{"formula": "AlTi₄GeN₂(112̄0) slab", "sg": "P6̄m2, no. 187", "case": "7.4 Å film", "xc": "GGA-PBEsol", "calculated band-gap energy [eV]": 0.00}
{"formula": "InPdPtY(110) slab", "sg": "F4̄3m, no. 216", "case": "11.8 Å film", "xc": "GGA-PBEsol", "calculated band-gap energy [eV]": 0.00}
{"formula": "Au3Ag", "sg": "P63/mmc", "case": "(0001) surface, 4.8 Å film", "xc": "HSE06 hybrid DFT", "calculated band-gap energy [eV]": 0.00}
{"formula": "CaHgI2", "sg": "R-3m", "case": "(11-20) surface, 19.7 Å film", "xc": "DFT-LDA", "calculated band-gap energy [eV]": 3.19}
{"formula": "Ni₄PtFeMn₄", "case": "(110)-oriented film, about 9 Å thick (on the ordered crystal's own axes), with Pd for the outermost Mn", "xc": "HISS", "calculated band-gap energy [eV]": 0.00}
{"formula": "Co₅Mo(101̄0) slab", "sg": "P6̄2m, no. 189", "case": "15.1 Å film", "xc": "HSE06 hybrid DFT", "calculated band-gap energy [eV]": 0.00}
{"formula": "NiAu2Sn4", "sg": "C2/m", "xc": "HSE12s", "calculated band-gap energy [eV]": 0.00}
{"formula": "Bi₂NiO₆(001) slab", "sg": "P4₂/mnm, no. 136", "case": "9.8 Å film", "xc": "HSE06 hybrid DFT", "calculated band-gap energy [eV]": 0.00}
{"formula": "Au₂RbAsS₄(010) slab", "sg": "I222, no. 23", "case": "11.8 Å film", "xc": "GGA-PBEsol", "calculated band-gap energy [eV]": 1.35}
{"formula": "W₃Ta₅(110) slab", "sg": "P4/mmm, no. 123", "case": "11.4 Å film", "xc": "optB88-vdW", "calculated band-gap energy [eV]": 0.00}
{"formula": "YNa₂KBrCl₅", "sg": "P1, no. 1", "xc": "HSEsol", "calculated band-gap energy [eV]": 6.24}
{"formula": "BiCaS₂Br(110) slab", "sg": "C2/m, no. 12", "case": "7.7 Å film", "xc": "vdW-DF3-opt2", "calculated band-gap energy [eV]": 2.07}
{"formula": "ZnAuNi₂", "case": "(100)-oriented film, about 8 Å thick (on the ordered crystal's own axes), with Pt for the outermost Au", "xc": "HSE12s", "calculated band-gap energy [eV]": 0.00}
{"formula": "PdCs₂S₂(100) slab", "sg": "Cmc2₁, no. 36", "case": "3.7 Å film", "xc": "GGA-PBEsol", "calculated band-gap energy [eV]": 0.51}
{"formula": "MgBa₃Ge₂(100) slab", "sg": "Ibam, no. 72", "case": "11.5 Å film", "xc": "r2SCAN+D3(BJ)", "calculated band-gap energy [eV]": 0.00}
{"formula": "TaRuSi", "sg": "P21/m", "xc": "HSE06 hybrid DFT", "calculated band-gap energy [eV]": 0.00, "measured": "TaRuSi (oI36, Ima2): band gap 0 eV (a metal, no gap)"}